Computed values

We ran DFT (LDA) on monoclinic ZrO2 (P21/c) with compensating vacancies on 3.12% of the O sites and 12.5 cat.% Y successively filling adjacent cation planes perpendicular to the b axis of the polar phase (supercell of Zr28Y4O62, σ_ij = 0 for all components) (remark: not checked against measurements) and found that its min(a_pc, b_pc, c_pc) is 5.134 Å, its intermediate-length cell edge in the pseudocubic setting is 5.196 Å and its longest pseudocubic lattice parameter is 5.254 Å. When monoclinic ZrO2, space group P21/c, doped with dysprosium (18.8% of cation sites) and containing 4.69% compensating oxygen vacancies (zero stress, one Zr26Dy6O61 special quasirandom structure (SQS)) is calculated with DFT (LDA) (remark: not checked against measurements), the min(a_pc, b_pc, c_pc) is 5.159 Å, the intermediate-length cell edge in the pseudocubic setting is 5.190 Å and the longest pseudocubic lattice parameter is 5.285 Å. When tetragonal (P42/nmc) HfO2 with Al on 12.5% of the cation sites and Ta on 12.5% of the cation sites (stress-free, one quasi-random Hf24Al4Ta4O64 cell) is calculated with DFT (LDA) (remark: not checked against measurements; the tetragonal cell is distorted, and is tetragonal only on average), the min(a_pc, b_pc, c_pc) is 4.959 Å, the intermediate-length cell edge in the pseudocubic setting is 4.992 Å and the longest pseudocubic lattice parameter is 5.149 Å. We ran DFT (r2SCAN) on tetragonal (P42/nmc) Hf0.5Zr0.5O2 with Y on 3.12% of the cation sites and Ta on 3.12% of the cation sites (stress-free, one quasi-random Hf15Zr15YTaO64 cell) (remark: not checked against measurements) and found that its min(a_pc, b_pc, c_pc) is 5.080 Å, its intermediate-length cell edge in the pseudocubic setting is 5.083 Å and its longest pseudocubic lattice parameter is 5.225 Å. We ran DFT-PBEsol on antipolar orthorhombic HfO2 (Pbca) with 6.25 cat.% Y, 3.12 cat.% Ce and charge-compensating oxygen vacancies (1.56% of O sites) (zero stress, one Hf29Y2CeO63 special quasirandom structure (SQS)) and found that its min(a_pc, b_pc, c_pc) is 5.024 Å, its intermediate-length cell edge in the pseudocubic setting is 5.085 Å and its longest pseudocubic lattice parameter is 5.234 Å. We ran r2SCAN+rVV10 on polar orthorhombic Hf0.5Zr0.5O2 (space group 29) with a cation-site Ce fraction of 6.25% (lattice-matched to the polar phase's (001) plane under -1% biaxial strain, own minimum-energy orientation, cation disorder from a single Hf15Zr15Ce2O64 SQS) (remark: not checked against measurements) and found that its min(a_pc, b_pc, c_pc) is 5.016 Å, its intermediate-length cell edge in the pseudocubic setting is 5.126 Å and its longest pseudocubic lattice parameter is 5.218 Å. We ran DFT (r2SCAN) on Pca2₁ ZrO2 with Y on 6.25% and Ta on 6.25% of the cation sites (lattice-matched to the polar phase's (001) plane under +2% biaxial strain, own minimum-energy orientation, cation disorder from a single Zr28Y2Ta2O64 SQS) (remark: not checked against measurements) and found that its min(a_pc, b_pc, c_pc) is 5.025 Å, its intermediate-length cell edge in the pseudocubic setting is 5.181 Å and its longest pseudocubic lattice parameter is 5.396 Å. We ran hybrid DFT (HSE06) on La/Ta co-doped tetragonal HfO2 (P42/nmc) with 6.25% La and 6.25% Ta on the cation sites (zero stress, one Hf28La2Ta2O64 special quasirandom structure (SQS)) (remark: not checked against measurements; the tetragonal cell is distorted, and is tetragonal only on average) and found that its min(a_pc, b_pc, c_pc) is 5.113 Å, its intermediate-length cell edge in the pseudocubic setting is 5.119 Å and its longest pseudocubic lattice parameter is 5.213 Å. We ran hybrid DFT (HSE06) on ZrO2 in the monoclinic P21/c phase with Si on 6.25% of cation sites, the dopants occupying adjacent cation planes in turn, planes perpendicular to the polar-phase b axis (supercell of Zr30Si2O64, σ_ij = 0 for all components) (remark: not checked against measurements) and found that its min(a_pc, b_pc, c_pc) is 5.122 Å, its intermediate-length cell edge in the pseudocubic setting is 5.138 Å and its longest pseudocubic lattice parameter is 5.353 Å. We ran DFT-PBEsol on tetragonal (P42/nmc) ZrO2:Fe with Fe at a cation-site fraction of 12.5% and compensating V_O at an O-site fraction of 3.12% (zero stress, one Zr28Fe4O62 special quasirandom structure (SQS)) (remark: not checked against measurements; the tetragonal cell is distorted, and is tetragonal only on average) and found that its min(a_pc, b_pc, c_pc) is 5.059 Å, its intermediate-length cell edge in the pseudocubic setting is 5.097 Å and its longest pseudocubic lattice parameter is 5.139 Å. When Lu/Ta co-doped tetragonal ZrO2 (P42/nmc) with 6.25% Lu and 6.25% Ta on the cation sites (zero stress, one Zr28Lu2Ta2O64 special quasirandom structure (SQS)) is calculated with DFT (r2SCAN) (remark: not checked against measurements), the min(a_pc, b_pc, c_pc) is 5.095 Å, the intermediate-length cell edge in the pseudocubic setting is 5.101 Å and the longest pseudocubic lattice parameter is 5.231 Å. We ran DFT-PBEsol on monoclinic HfO2, space group P21/c, doped with indium (6.25% of cation sites) and containing 1.56% compensating oxygen vacancies (lattice-matched to the polar phase's (111) plane under -2% biaxial strain, own minimum-energy orientation, cation disorder from a single Hf30In2O63 SQS) (remark: not checked against measurements; the monoclinic phase is strongly distorted) and found that its min(a_pc, b_pc, c_pc) is 5.029 Å, its intermediate-length cell edge in the pseudocubic setting is 5.144 Å and its longest pseudocubic lattice parameter is 5.340 Å. When Ca:HfO2 in the antipolar Pbca phase, 3.12 cation% Ca, with compensating V_O on 1.56% of O sites (lattice-matched to the polar phase's (001) plane under +1% biaxial strain, own minimum-energy orientation, cation disorder from a single Hf31CaO63 SQS) is calculated with DFT (r2SCAN) (remark: not checked against measurements), the min(a_pc, b_pc, c_pc) is 4.984 Å, the intermediate-length cell edge in the pseudocubic setting is 5.084 Å and the longest pseudocubic lattice parameter is 5.303 Å. We ran DFT (r2SCAN) on polar orthorhombic Hf0.5Zr0.5O2 (space group 29) with cation-site Al at 6.25% and compensating O vacancies on 1.56% of the O sublattice (lattice-matched to the polar phase's (111) plane under -1% biaxial strain, own minimum-energy orientation, cation disorder from a single Hf15Zr15Al2O63 SQS) (remark: not checked against measurements) and found that its min(a_pc, b_pc, c_pc) is 5.021 Å, its intermediate-length cell edge in the pseudocubic setting is 5.044 Å and its longest pseudocubic lattice parameter is 5.243 Å. When antipolar orthorhombic (Pbca) Hf0.5Zr0.5O2 with Ga on 12.5% of the cation sites and Nb on 12.5% of the cation sites (stress-free, one quasi-random Hf12Zr12Ga4Nb4O64 cell) is calculated with DFT (r2SCAN) (remark: not checked against measurements), the min(a_pc, b_pc, c_pc) is 4.974 Å, the intermediate-length cell edge in the pseudocubic setting is 5.045 Å and the longest pseudocubic lattice parameter is 5.197 Å. When the nonpolar Pbcn phase of Hf0.5Zr0.5O2 with 12.5% cation-site Al and 6.25% anion-site F substitution (zero stress, one Hf14Zr14Al4O60F4 special quasirandom structure (SQS)) is calculated with DFT (r2SCAN) (remark: not checked against measurements), the min(a_pc, b_pc, c_pc) is 4.959 Å, the intermediate-length cell edge in the pseudocubic setting is 5.121 Å and the longest pseudocubic lattice parameter is 5.378 Å. When Pb:HfO2 in the antipolar Pbca phase, 9.38 cation% Pb, with compensating V_O on 4.69% of O sites (zero stress, one Hf29Pb3O61 special quasirandom structure (SQS)) is calculated with DFT-PBEsol (remark: not checked against measurements), the min(a_pc, b_pc, c_pc) is 5.028 Å, the intermediate-length cell edge in the pseudocubic setting is 5.124 Å and the longest pseudocubic lattice parameter is 5.258 Å. When Ca:ZrO2 in the antipolar Pbca phase, 3.12 cation% Ca, with compensating V_O on 1.56% of O sites (lattice-matched to the polar phase's (001) plane under -1% biaxial strain, own minimum-energy orientation, cation disorder from a single Zr31CaO63 SQS) is calculated with DFT (LDA) (remark: not checked against measurements), the min(a_pc, b_pc, c_pc) is 4.970 Å, the intermediate-length cell edge in the pseudocubic setting is 5.080 Å and the longest pseudocubic lattice parameter is 5.162 Å. When Ce-doped orthorhombic Pbcn Hf0.25Zr0.75O2 with 3.12% of cation sites doped (zero stress, one Zr24Hf7CeO64 special quasirandom structure (SQS)) is calculated with DFT-PBEsol, the min(a_pc, b_pc, c_pc) is 4.991 Å, the intermediate-length cell edge in the pseudocubic setting is 5.199 Å and the longest pseudocubic lattice parameter is 5.670 Å. We ran hybrid DFT (HSE06) on tetragonal (P42/nmc) ZrO2 with Mg on 9.38% of the cation sites and compensating vacancies on 4.69% of the O sites (stress-free, one quasi-random Zr29Mg3O61 cell) (remark: not checked against measurements; the tetragonal cell is distorted, and is tetragonal only on average) and found that its min(a_pc, b_pc, c_pc) is 5.072 Å, its intermediate-length cell edge in the pseudocubic setting is 5.083 Å and its longest pseudocubic lattice parameter is 5.131 Å. When monoclinic (P21/c) ZrO2 (clamped to the polar phase's (011) plane at +1% biaxial strain, in its own lowest orientation) is calculated with DFT (r2SCAN) (remark: not checked against measurements), the min(a_pc, b_pc, c_pc) is 5.037 Å, the intermediate-length cell edge in the pseudocubic setting is 5.264 Å and the longest pseudocubic lattice parameter is 5.339 Å. When monoclinic ZrO2, space group P21/c, doped with yttrium (6.25% of cation sites) and containing 1.56% compensating oxygen vacancies (lattice-matched to the polar phase's (111) plane under +2% biaxial strain, own minimum-energy orientation, cation disorder from a single Zr30Y2O63 SQS) is calculated with DFT-PBEsol (remark: not checked against measurements), the min(a_pc, b_pc, c_pc) is 4.989 Å, the intermediate-length cell edge in the pseudocubic setting is 5.141 Å and the longest pseudocubic lattice parameter is 5.337 Å. We ran DFT (LDA) on monoclinic Hf0.5Zr0.5O2, space group P21/c, doped with yttrium (18.8% of cation sites) and containing 4.69% compensating oxygen vacancies (zero stress, one Hf13Zr13Y6O61 special quasirandom structure (SQS)) and found that its min(a_pc, b_pc, c_pc) is 5.140 Å, its intermediate-length cell edge in the pseudocubic setting is 5.172 Å and its longest pseudocubic lattice parameter is 5.271 Å. When polar orthorhombic (Pca21) ZrO2 with Sr on 3.12% of the cation sites and compensating vacancies on 1.56% of the O sites (clamped to the polar phase's (111) plane at -1% biaxial strain, in its own lowest orientation, one quasi-random Zr31SrO63 cell) is calculated with DFT (LDA) (remark: not checked against measurements), the min(a_pc, b_pc, c_pc) is 5.004 Å, the intermediate-length cell edge in the pseudocubic setting is 5.036 Å and the longest pseudocubic lattice parameter is 5.201 Å.